Relaxed structures from a DFT study of Se on P's site next to a vacancy of In in InP (F-43m)

They can include metastable forms and reference structures, such as a clean host or a free molecule. Learned potentials proposed many of the starting structures, and made any amorphous part.

A periodic cell (In127P127Se), relaxed in r2SCAN:
255
Lattice="-11.8135 11.8135 11.8135 11.8135 -11.8135 11.8135 11.8135 11.8135 -11.8135" pbc="T T T"
P 7.383 7.382 -7.382
P 10.337 10.338 -7.383
P 7.389 13.292 -7.381
In 8.86 8.858 -5.908
In 14.765 8.859 -5.909
In 5.908 11.813 -5.907
P 7.383 4.429 -4.431
P 13.285 4.432 -4.433
P 4.43 7.384 -4.431
P 10.336 7.382 -4.43
P 7.386 10.338 -4.43
P 4.43 13.289 -4.431
In 11.813 2.955 -2.954
In 17.721 2.957 -2.951
In 8.859 5.905 -2.955
In 14.765 5.908 -2.954
In 5.907 8.86 -2.954
In 11.814 8.859 -2.954
In 5.907 14.767 -2.954
In 8.864 11.811 -2.949
P 13.29 1.478 -1.475
P 19.196 1.476 -1.476
P 4.429 4.427 -1.478
P 10.336 4.43 -1.476
P 16.243 4.431 -1.474
P 7.383 7.383 -1.478
P 13.29 7.383 -1.475
P 4.428 10.337 -1.479
P 10.34 10.336 -1.474
P 7.382 13.289 -1.477
P 4.43 16.245 -1.479
P 1.474 19.196 -1.475
In 5.909 -0.002 0.001
In 2.952 2.949 -0.001
In 8.862 2.951 0
In 14.766 2.955 0.004
In -0.001 5.907 -0.001
In 5.907 5.904 -0.003
In 11.813 5.907 0.001
In 2.95 8.862 -0.004
In 8.862 8.859 -0.002
In 5.905 11.813 -0.003
In 2.95 14.771 -0.004
In 8.856 14.759 0.007
P 1.474 -1.476 1.48
P -1.475 1.477 1.481
P 4.431 1.477 1.479
P 10.338 1.473 1.476
P 16.245 1.474 1.476
P 1.477 4.429 1.475
P 7.383 4.429 1.477
P 13.287 4.429 1.481
P -1.476 7.385 1.476
P 4.428 7.383 1.472
P 10.335 7.382 1.48
P 1.474 10.341 1.472
P 7.386 10.339 1.472
P 13.291 10.332 1.481
P 4.431 13.295 1.472
P 10.337 13.286 1.481
P 1.473 16.245 1.474
In 2.955 5.904 2.949
In -0.001 8.865 2.95
In 5.908 8.861 2.94
In 2.948 11.824 2.943
In -0.009 14.77 2.948
In -0.007 20.67 2.95
In 5.908 -2.953 2.954
In 11.817 -2.957 2.955
In 2.957 -0.001 2.958
In 8.859 0.001 2.956
In 14.77 -0.004 2.954
In 20.672 -0.003 2.952
In 0.005 2.953 2.958
In 5.907 2.954 2.957
In 11.808 2.953 2.958
In 17.722 2.952 2.955
In -2.949 5.911 2.958
In 8.86 5.904 2.955
In 14.767 5.907 2.954
In 11.816 8.858 2.955
In 8.861 11.813 2.954
In 5.904 14.77 2.954
In 2.95 17.721 2.951
P 7.386 -4.43 4.429
P 13.291 -4.431 4.433
P 4.434 -1.476 4.434
P 10.337 -1.477 4.429
P 16.247 -1.48 4.429
P 1.482 1.482 4.439
P 7.381 1.477 4.434
P 13.288 1.473 4.429
P -1.464 4.434 4.44
P 4.428 4.435 4.435
P 10.327 4.427 4.438
P 16.244 4.428 4.431
P 1.484 7.389 4.426
P 7.383 7.395 4.429
P 13.29 7.38 4.433
P -1.478 10.339 4.427
P 10.339 10.337 4.43
P 4.445 10.354 4.413
P 1.474 13.295 4.426
P 7.386 13.295 4.428
P -1.49 16.247 4.418
P 4.428 16.246 4.43
P 1.473 19.197 4.427
In 5.907 -5.906 5.907
In 11.814 -5.906 5.908
In 8.86 -2.953 5.909
In 14.765 -2.952 5.908
In 0.003 -0.001 5.91
In 5.904 0.005 5.919
In 11.807 0.003 5.91
In 2.979 2.947 5.932
In -2.946 2.955 5.912
In 8.839 2.961 5.923
In 14.766 2.952 5.907
In -5.906 5.906 5.907
In 0.015 5.928 5.922
In 5.934 5.894 5.894
In 11.812 5.904 5.908
In -2.959 8.866 5.901
In 2.951 8.9 5.867
In 8.87 8.86 5.907
In -0.002 11.817 5.902
In 5.909 11.827 5.906
In -2.956 14.767 5.902
In 2.95 14.771 5.905
In -0.009 17.719 5.899
P 7.383 -7.383 7.384
P 13.29 -7.385 7.384
P 4.43 -4.43 7.383
P 10.336 -4.43 7.385
P 1.478 -1.48 7.384
P 7.383 -1.478 7.385
P 13.287 -1.474 7.384
P -1.469 1.479 7.388
P 4.446 1.48 7.405
P 10.328 1.481 7.385
P -4.428 4.431 7.384
P 1.438 4.382 7.364
P 7.354 4.424 7.411
P 13.288 4.428 7.384
P -7.383 7.384 7.383
P -1.486 7.388 7.379
P 10.336 7.381 7.386
P -4.433 10.339 7.383
P 1.484 10.341 7.378
P 7.383 10.338 7.372
P 13.29 10.334 7.387
P -7.385 13.289 7.384
P -1.476 13.291 7.382
P 4.428 13.295 7.384
P 10.335 13.287 7.385
Se 4.306 7.29 7.476
In 0.016 8.844 8.84
In 11.813 -8.862 8.86
In 8.859 -5.905 8.862
In 14.765 -5.906 8.859
In 5.903 -2.95 8.864
In 11.805 -2.945 8.861
In 2.947 0.008 8.861
In 8.835 0.021 8.865
In 14.764 0.002 8.86
In 0.014 2.937 8.902
In 5.795 3.045 8.947
In 11.805 2.957 8.863
In -2.948 5.901 8.865
In 8.848 5.909 8.858
In 14.765 5.908 8.859
In -5.906 8.859 8.861
In 5.933 8.872 8.872
In 11.812 8.859 8.863
In -8.86 11.812 8.86
In -2.949 11.809 8.856
In 2.955 11.818 8.862
In 8.86 11.812 8.863
In -5.905 14.763 8.858
P 4.204 4.597 10.17
P 10.336 -7.384 10.337
P 7.383 -4.429 10.338
P 13.285 -4.427 10.335
P 4.429 -1.472 10.337
P 10.324 -1.465 10.333
P 7.349 1.506 10.324
P 13.287 1.479 10.335
P -1.482 4.42 10.346
P 10.325 4.43 10.336
P -4.427 7.383 10.336
P 7.354 7.355 10.343
P -7.383 10.336 10.339
P -1.464 10.327 10.333
P 4.428 10.331 10.331
P 10.327 10.328 10.34
P -4.426 13.285 10.337
P 1.493 1.472 10.366
P 1.439 7.402 10.384
In 3.03 3.018 11.749
In 5.794 5.82 11.722
In 8.862 -8.861 11.815
In 5.908 -5.905 11.817
In 2.956 -2.95 11.812
In 8.857 -2.948 11.813
In 0.007 -0.001 11.819
In 5.905 0.015 11.813
In 11.805 0.005 11.811
In 8.836 2.955 11.812
In -5.906 5.908 11.814
In 0.015 5.866 11.83
In 11.805 5.904 11.81
In 2.979 8.835 11.82
In 8.838 8.843 11.805
In -8.861 8.86 11.815
In -2.946 8.854 11.812
In 0.005 11.809 11.814
In 5.907 11.809 11.813
In 11.808 11.809 11.814
P 7.388 -7.384 13.295
P 4.429 -4.431 13.291
P 7.38 -1.473 13.287
P 4.421 1.486 13.281
P 10.328 1.482 13.285
P -4.431 4.431 13.292
P 1.493 4.401 13.294
P 7.349 4.443 13.26
P -7.383 7.384 13.291
P -1.469 7.378 13.288
P 4.446 7.362 13.287
P 10.327 7.382 13.286
P -4.424 10.334 13.289
P 1.482 10.328 13.285
P 7.381 10.333 13.29
In 8.835 5.902 14.745
In 5.905 -2.949 14.764
In 2.955 0.009 14.758
In 8.856 0.004 14.763
In 0.007 2.948 14.768
In 5.905 2.953 14.752
In -2.95 5.902 14.769
In 2.947 5.905 14.76
In 5.905 8.848 14.762
P 7.381 -4.429 16.242
P 4.427 -1.474 16.241
P 1.478 1.472 16.249
P 7.38 1.48 16.24
P -1.473 4.427 16.245
P 4.429 4.429 16.239
In 2.954 -2.952 17.719
In 0.003 -0.002 17.723
In 5.904 0.003 17.716
In -2.951 2.956 17.722
In 2.956 2.955 17.717
In 5.903 5.903 17.717
P 1.473 1.472 22.151

A periodic cell (In127P127Se), relaxed in r2SCAN:
255
Lattice="-11.8135 11.8135 11.8135 11.8135 -11.8135 11.8135 11.8135 11.8135 -11.8135" pbc="T T T"
In 11.809 8.864 -8.858
In 8.858 11.815 -8.859
P 13.286 7.387 -7.382
P 10.337 10.343 -7.379
P 7.384 13.293 -7.38
In 11.807 5.909 -5.909
In 8.858 8.864 -5.905
In 5.906 11.815 -5.905
P 7.383 4.43 -4.429
P 13.285 4.432 -4.429
P 4.43 7.387 -4.429
P 10.334 7.386 -4.429
P 7.386 10.344 -4.427
P 4.427 13.291 -4.429
In 11.812 2.952 -2.95
In 17.718 2.955 -2.95
In 2.952 5.91 -2.953
In 8.859 5.908 -2.952
In 14.766 5.91 -2.953
In 5.908 8.865 -2.952
In 11.813 8.867 -2.954
In 2.95 11.816 -2.952
In 5.908 14.77 -2.954
In 2.952 17.723 -2.953
In 8.868 11.827 -2.95
P 1.473 1.478 -1.473
P 19.191 1.474 -1.472
P 4.43 4.428 -1.475
P 10.335 4.43 -1.474
P 16.242 4.432 -1.472
P 7.382 7.385 -1.476
P 13.29 7.387 -1.477
P 4.427 10.339 -1.476
P 10.337 10.341 -1.474
P 1.473 13.291 -1.474
P 7.381 13.294 -1.474
P 4.428 16.247 -1.476
P 1.475 19.2 -1.472
In -0.003 0.002 0.005
In 5.907 0.001 0.004
In 2.949 2.956 0.004
In 8.859 2.951 0.002
In 14.763 2.952 0
In 20.671 2.954 0.005
In -0.002 5.907 0.004
In 5.906 5.907 0
In 11.814 5.909 -0.001
In 2.949 8.863 0
In 8.861 8.864 -0.002
In 5.905 11.818 -0.002
In 2.951 14.77 0
P 1.476 -1.466 1.488
P 7.386 -1.478 1.476
P 19.193 -1.477 1.477
P -1.476 1.481 1.484
P 4.428 1.481 1.483
P 10.339 1.471 1.474
P 16.242 1.474 1.475
P 1.475 4.433 1.484
P 7.379 4.428 1.481
P 13.287 4.43 1.478
P -1.478 7.386 1.481
P 4.426 7.383 1.475
P 10.337 7.386 1.476
P 1.471 10.335 1.481
P 7.383 10.341 1.474
P 4.428 13.293 1.477
P 10.332 13.291 1.48
P 1.473 16.244 1.479
In 14.766 -0.018 2.939
In 8.863 5.906 2.95
In 5.906 8.863 2.942
In 5.906 -2.95 2.956
In 2.951 0.018 2.973
In 8.858 0.002 2.955
In 0 2.958 2.971
In 5.894 2.963 2.968
In 11.81 2.951 2.954
In 17.719 2.953 2.954
In -2.944 5.909 2.969
In 2.953 5.912 2.962
In 14.765 5.908 2.954
In 0.003 8.853 2.966
In 11.815 8.864 2.952
In -2.956 11.815 2.955
In 2.949 11.818 2.951
In 8.859 11.817 2.953
In -0.006 14.767 2.955
In 5.905 14.771 2.953
In 2.95 17.723 2.955
P 13.289 -4.43 4.429
P 19.193 -4.427 4.431
P 4.429 -1.47 4.436
P 10.336 -1.478 4.427
P 16.243 -1.478 4.43
P 7.378 1.481 4.434
P 13.289 1.467 4.422
P 10.331 4.428 4.434
P 16.241 4.43 4.43
P -4.431 7.387 4.433
P 1.47 7.368 4.449
P 7.389 7.397 4.423
P 13.288 7.385 4.431
P -1.478 10.336 4.433
P 4.439 10.344 4.424
P 10.339 10.341 4.43
P 1.472 13.287 4.435
P 7.382 13.295 4.43
P -1.486 16.246 4.425
P 4.427 16.246 4.432
P 1.485 1.505 4.458
P -1.461 4.441 4.451
P 4.411 4.432 4.452
In 5.907 -5.904 5.906
In 11.812 -5.903 5.905
In 17.717 -5.907 5.905
In 8.857 -2.95 5.907
In 14.762 -2.954 5.906
In 2.949 -2.947 5.911
In 0.001 0.016 5.913
In 5.894 0.017 5.918
In 11.809 0.001 5.906
In 14.765 2.949 5.903
In -2.944 2.957 5.912
In 8.845 2.963 5.918
In -5.906 5.906 5.91
In 5.931 5.902 5.882
In 11.812 5.907 5.907
In -2.946 8.854 5.915
In 2.941 8.885 5.881
In 8.87 8.863 5.907
In -5.909 11.815 5.906
In 0.004 11.802 5.917
In 5.905 11.825 5.907
In -2.955 14.766 5.907
In 2.949 14.769 5.908
In 2.902 3.027 5.998
In 0.058 5.858 5.99
P 7.381 -7.381 7.386
P 13.289 -7.38 7.385
P 4.43 -4.427 7.383
P 10.333 -4.427 7.386
P 1.476 -1.469 7.387
P 7.377 -1.47 7.384
P 13.286 -1.474 7.385
P -1.466 1.493 7.394
P 4.421 1.497 7.391
P 10.33 1.482 7.384
P -4.429 4.433 7.386
P 7.361 4.432 7.402
P 13.288 4.428 7.383
P -1.469 7.378 7.386
P 10.337 7.383 7.387
P -4.431 10.335 7.383
P 1.473 10.318 7.401
P 7.389 10.344 7.374
P -7.385 13.291 7.385
P -1.476 13.287 7.384
P 4.426 13.293 7.387
P 1.584 4.557 7.539
Se 4.329 7.287 7.483
In 0.054 3.015 8.828
In 11.813 -8.857 8.862
In 8.857 -5.904 8.863
In 5.902 -2.947 8.864
In 11.805 -2.947 8.861
In 2.944 0.023 8.868
In 8.839 0.018 8.861
In 5.813 3.027 8.91
In 11.809 2.956 8.863
In -2.938 5.902 8.868
In 8.85 5.912 8.86
In 0.063 8.768 8.9
In -5.906 8.86 8.864
In 5.932 8.885 8.871
In 11.812 8.863 8.863
In -8.862 11.816 8.863
In -2.94 11.795 8.86
In 2.954 11.806 8.859
In 8.862 11.818 8.864
In -5.903 14.762 8.861
P 4.274 4.556 10.23
P 1.589 7.23 10.224
P 10.333 -7.383 10.34
P 7.381 -4.427 10.34
P 13.284 -4.427 10.338
P 4.426 -1.469 10.337
P 10.324 -1.465 10.337
P 1.469 1.493 10.344
P 7.354 1.505 10.328
P -1.471 4.425 10.344
P 10.329 4.433 10.338
P -4.43 7.383 10.337
P 7.363 7.369 10.343
P -7.386 10.339 10.34
P -1.453 10.309 10.326
P 4.413 10.318 10.339
P 10.331 10.335 10.342
P -4.422 13.281 10.337
P 1.476 13.285 10.337
In 2.913 8.769 11.749
In 5.908 -5.904 11.82
In 2.953 -2.946 11.814
In 8.857 -2.949 11.817
In 0.003 0.014 11.809
In 5.899 0.016 11.812
In 11.808 0.002 11.816
In -2.947 2.96 11.811
In 2.985 3.014 11.76
In 8.842 2.959 11.812
In -5.906 5.91 11.815
In 0.055 5.935 11.758
In 5.823 5.86 11.756
In 11.808 5.907 11.815
In -8.862 8.867 11.821
In -2.943 8.856 11.811
In 8.847 8.853 11.81
In 0.003 11.796 11.81
In 5.895 11.802 11.809
P 7.388 -7.381 13.299
P 4.428 -4.428 13.292
P 1.474 -1.473 13.289
P 7.378 -1.47 13.29
P 4.418 1.493 13.279
P 10.329 1.481 13.289
P -4.433 4.431 13.291
P 1.469 4.425 13.284
P 7.361 4.441 13.274
P -7.386 7.387 13.294
P -1.464 7.374 13.277
P 4.427 7.38 13.283
P 10.331 7.386 13.29
P 1.486 10.309 13.266
In 5.904 -2.949 14.768
In 2.949 0.013 14.758
In 0.001 2.96 14.76
In 5.9 2.958 14.757
In -2.945 5.905 14.758
In 2.945 5.902 14.751
In 8.843 5.909 14.757
In 0.002 8.856 14.755
In 5.898 8.855 14.759
P 4.426 -1.469 16.24
P 1.474 1.481 16.245
P 7.379 1.48 16.242
P -1.478 4.431 16.246
P 4.427 4.433 16.242
P -4.427 7.384 16.24
In 2.951 -2.949 17.719
In 0.001 0.004 17.721
In -2.954 2.958 17.721
In 2.953 2.957 17.718
P 4.428 -4.427 19.196
P 1.475 -1.475 19.199
P -1.478 1.48 19.199

A periodic cell (In127P127Se, net moment 2 μB), relaxed in r2SCAN:
255
Lattice="-11.8135 11.8135 11.8135 11.8135 -11.8135 11.8135 11.8135 11.8135 -11.8135" pbc="T T T"
In 11.809 8.861 -8.861
In 8.86 11.814 -8.86
P 10.338 10.34 -7.382
P 7.39 13.293 -7.379
In 8.86 8.861 -5.908
In 14.764 8.86 -5.907
In 5.909 11.814 -5.907
P 7.382 4.429 -4.431
P 13.284 4.433 -4.433
P 4.43 7.385 -4.431
P 10.334 7.382 -4.431
P 7.388 10.34 -4.43
P 4.43 13.289 -4.431
In 11.81 2.956 -2.952
In 17.721 2.958 -2.951
In 2.953 5.909 -2.953
In 8.858 5.906 -2.954
In 14.766 5.908 -2.954
In 5.908 8.862 -2.955
In 11.814 8.86 -2.956
In 8.869 11.819 -2.952
In 5.909 14.768 -2.956
In 2.953 17.722 -2.954
P 1.475 1.475 -1.475
P 13.289 1.479 -1.476
P 19.198 1.479 -1.474
P 4.428 4.427 -1.476
P 10.333 4.43 -1.474
P 16.246 4.432 -1.472
P 7.381 7.381 -1.477
P 13.289 7.383 -1.477
P 4.427 10.336 -1.478
P 10.336 10.333 -1.477
P 1.474 13.289 -1.476
P 7.381 13.288 -1.478
P 4.43 16.244 -1.479
P 1.476 19.199 -1.473
In -0.002 0 0.005
In 5.906 0.001 0.004
In 2.951 2.953 0.004
In 8.857 2.953 0.004
In 14.766 2.955 0.002
In 0.002 5.905 0.004
In 5.905 5.904 0
In 11.812 5.907 0.001
In 2.95 8.861 -0.001
In 8.859 8.859 -0.003
In 5.904 11.813 -0.004
In 11.813 11.811 0
In 2.951 14.768 -0.003
In 8.86 14.762 -0.002
P 1.477 -1.468 1.487
P 19.195 -1.478 1.476
P -1.472 1.481 1.485
P 4.43 1.479 1.483
P 10.337 1.473 1.476
P 16.245 1.476 1.476
P 1.478 4.43 1.482
P 7.377 4.428 1.483
P 13.287 4.43 1.48
P -1.473 7.383 1.482
P 4.427 7.382 1.475
P 10.335 7.384 1.478
P 1.472 10.335 1.48
P 7.385 10.339 1.472
P 13.29 10.332 1.477
P 4.43 13.293 1.474
P 10.335 13.286 1.478
P 1.474 16.244 1.475
In 14.769 -0.008 2.948
In 5.908 8.861 2.941
In 2.948 11.821 2.947
In -0.008 14.769 2.948
In 5.907 -2.953 2.953
In 2.953 0.013 2.972
In 8.858 0.002 2.955
In 0.005 2.956 2.971
In 5.896 2.959 2.969
In 11.809 2.952 2.956
In 17.725 2.953 2.956
In -2.932 5.907 2.977
In 2.956 5.907 2.959
In 8.86 5.904 2.953
In 14.768 5.905 2.955
In 0.003 8.853 2.964
In 11.816 8.858 2.954
In 8.86 11.814 2.952
In 5.906 14.771 2.951
In 2.951 17.721 2.952
P 13.291 -4.43 4.428
P 19.195 -4.431 4.429
P 4.431 -1.478 4.432
P 10.338 -1.479 4.426
P 16.246 -1.478 4.429
P 7.38 1.477 4.433
P 13.289 1.471 4.425
P 10.33 4.427 4.436
P 16.244 4.428 4.431
P -4.43 7.383 4.432
P 1.479 7.372 4.446
P 7.386 7.395 4.428
P 13.29 7.381 4.432
P -1.477 10.337 4.431
P 10.34 10.339 4.428
P 4.444 10.351 4.418
P 1.472 13.293 4.428
P 7.386 13.297 4.426
P -1.492 16.246 4.416
P 4.429 16.246 4.429
P 1.473 19.196 4.428
P 1.487 1.499 4.458
P -1.441 4.442 4.465
P 4.413 4.43 4.452
In 5.907 -5.906 5.905
In 11.814 -5.906 5.906
In 8.86 -2.953 5.906
In 14.765 -2.953 5.905
In 0.002 0.008 5.91
In 5.9 0.004 5.913
In 11.809 0 5.906
In 14.767 2.95 5.905
In -2.939 2.956 5.912
In 8.843 2.959 5.918
In -5.905 5.904 5.91
In 5.929 5.896 5.886
In 11.813 5.904 5.907
In -2.95 8.855 5.908
In 2.948 8.894 5.87
In 8.873 8.861 5.905
In 0 11.813 5.907
In 5.908 11.831 5.905
In -2.958 14.767 5.902
In 2.95 14.772 5.905
In -0.01 17.72 5.898
In 2.918 3.005 5.991
In 0.075 5.875 5.994
P 7.384 -7.382 7.384
P 13.291 -7.383 7.383
P 4.43 -4.43 7.383
P 10.336 -4.43 7.384
P 1.476 -1.477 7.383
P 7.381 -1.478 7.382
P 13.287 -1.476 7.383
P -1.464 1.486 7.392
P 4.427 1.477 7.385
P 10.33 1.479 7.383
P -4.426 4.431 7.385
P 7.361 4.428 7.401
P 13.289 4.427 7.384
P -7.383 7.385 7.383
P -1.475 7.375 7.379
P 10.338 7.382 7.385
P -4.429 10.335 7.381
P 1.482 10.335 7.385
P 7.394 10.35 7.367
P -7.384 13.289 7.383
P -1.477 13.291 7.382
P 4.428 13.297 7.385
P 1.583 4.516 7.537
Se 4.324 7.297 7.485
In 0.049 2.982 8.843
In 11.816 -8.859 8.861
In 8.861 -5.906 8.862
In 5.906 -2.953 8.863
In 11.807 -2.948 8.861
In 2.949 0.007 8.864
In 8.84 0.014 8.86
In 14.765 0 8.859
In 5.819 3.005 8.896
In 11.809 2.953 8.861
In -2.945 5.902 8.867
In 8.854 5.906 8.857
In 0.018 8.827 8.85
In -5.906 8.861 8.861
In 5.94 8.892 8.862
In 11.814 8.86 8.863
In -8.86 11.814 8.862
In -2.949 11.807 8.857
In 2.953 11.818 8.86
In 8.866 11.82 8.864
In -5.906 14.764 8.86
P 4.271 4.52 10.225
P 10.338 -7.384 10.339
P 7.385 -4.431 10.34
P 13.286 -4.428 10.337
P 4.43 -1.477 10.336
P 10.325 -1.469 10.335
P 1.469 1.468 10.345
P 7.354 1.499 10.325
P -1.479 4.411 10.334
P 10.33 4.43 10.335
P -4.429 7.384 10.336
P 1.466 7.361 10.347
P 7.365 7.372 10.332
P -7.384 10.338 10.34
P -1.463 10.325 10.331
P 4.428 10.334 10.33
P 10.332 10.334 10.34
P -4.426 13.285 10.338
In 5.818 5.874 11.736
In 8.864 -8.859 11.82
In 5.914 -5.907 11.822
In 2.955 -2.953 11.812
In 8.86 -2.953 11.817
In 5.903 0.007 11.811
In 11.807 0 11.814
In 2.974 2.983 11.762
In 8.841 2.956 11.807
In -5.906 5.908 11.812
In 0.008 5.873 11.806
In 11.809 5.905 11.811
In 2.964 8.827 11.794
In -8.861 8.865 11.82
In -2.948 8.856 11.811
In 8.847 8.852 11.808
In 0.002 11.809 11.811
In 5.906 11.812 11.812
P 7.397 -7.381 13.305
P 4.43 -4.432 13.292
P 7.381 -1.474 13.289
P 4.421 1.485 13.277
P 10.327 1.481 13.285
P -4.43 4.43 13.287
P 1.48 4.409 13.291
P 7.347 4.443 13.253
P -7.384 7.384 13.29
P -1.469 7.378 13.281
P 4.434 7.374 13.287
P 10.33 7.383 13.285
P -4.426 10.335 13.289
P 1.482 10.324 13.275
In 8.835 5.906 14.744
In 5.907 -2.953 14.766
In 2.951 0.006 14.757
In 8.858 0 14.766
In 0.001 2.948 14.766
In 5.9 2.956 14.751
In -2.95 5.904 14.763
In 2.945 5.902 14.757
In 0.002 8.856 14.761
In 5.905 8.855 14.763
P 4.429 -1.474 16.239
P 1.478 1.474 16.246
P 7.378 1.48 16.236
P -1.475 4.43 16.243
P 4.428 4.431 16.239
P -4.427 7.383 16.24
In 2.954 -2.952 17.718
In 0.003 -0.001 17.722
In 5.906 0.001 17.717
In -2.952 2.958 17.72
In 2.955 2.954 17.718
In 5.903 5.904 17.717
P 1.477 -1.478 19.199
P -1.475 1.479 19.196
